crystal	space group	method	⟨ω_p⟩ [eV]	expt.
Si2Ta	I4/mmm	r2SCAN, from the Fermi surface	5.88	Si2Ta (P6222): plasma energy 2.6 eV (optical)
CaPRh	P213	r2SCAN, from the Fermi surface	2.48	-
La5Sb4Te	Immm	r2SCAN+rVV10, from the Fermi surface	2.70	-
Pd4GaSn	Pnma	r2SCAN, from the Fermi surface	4.89	-
BiSc2Te	P63/mmc	r2SCAN, from the Fermi surface	3.07	-
Sc5As4Te	Immm	r2SCAN+rVV10, from the Fermi surface	3.10	-
MgN4W3	Pm-3m	r2SCAN, from the Fermi surface	6.51	-
Rh3Sb	Pmmn	r2SCAN, from the Fermi surface	3.77	-
ThSi2-type BaGe2	-	r2SCAN, from the Fermi surface	2.73	-
AlSi2Y2	Immm	r2SCAN, from the Fermi surface	4.01	-
CoZr2Se4	C2/m	r2SCAN, from the Fermi surface	2.62	-
Ir2Mg	P63/mmc	r2SCAN+rVV10, from the Fermi surface	4.41	-
Nb3Te2	I4/mmm	r2SCAN, from the Fermi surface	4.07	-
F11I2Sb2	C2	r2SCAN+rVV10, from the Fermi surface	1.90	-
MoSn2	P6222	r2SCAN, from the Fermi surface	2.45	-
V6Mo5Fe	Immm	r2SCAN, from the Fermi surface	5.83	-